First-principles data

TaPd in R-3m by HSE06 => atomic volume 16.3 Å³ per atom